Compound, Case, Functional, Remark, Result
cyclo[C(CH2CH3)CH2CH2CHCH] adsorbed on Al-terminated NiAl(100), -, rev-vdW-DF2, -, shortest bond from adsorbate C to surface Al 2.02 Å; shortest bond from adsorbate H to surface Al 1.97 Å; longest C-C bond length within the adsorbate 1.57 Å; C-H bond length within the adsorbate 1.14 Å
CH3CHCH2N(CH3)CH3 adsorbed on Al-terminated Ni2Al3(10-11), -, rev-vdW-DF2, -, shortest bond from adsorbate C to surface Al 2.05 Å; shortest bond from adsorbate N to surface Al 2.16 Å; longest C-C bond length within the adsorbate 1.53 Å; longest C-N bond length within the adsorbate 1.50 Å
CH₂CCHNH adsorbed on the Al/Cu-terminated (101) surface of θ-CuAl₂, -, rev-vdW-DF2, -, shortest bond from adsorbate C to surface Al 2.02 Å; shortest bond from adsorbate C to surface Cu 2.03 Å; shortest bond from adsorbate N to surface Al 1.88 Å; longest C-H bond length within the adsorbate 1.11 Å; longest C-C bond length within the adsorbate 1.52 Å; C-N bond length within the adsorbate 1.35 Å
CH₃NCH₂/Al-terminated Al₃Ti(110) with an C precoverage of 8.6 nm⁻², surface cell area 1.4 nm², rev-vdW-DF2, the surface itself rearranges; the layer rearranges into a lower form than its reference; the layer has a lower arrangement that the search missed; may include a further rebuilding of the surface, shortest bond from adsorbate C to surface Al 2.00 Å; shortest bond from adsorbate N to surface Al 1.80 Å; longest C-H bond length within the adsorbate 1.12 Å; longest C-N bond length within the adsorbate 1.47 Å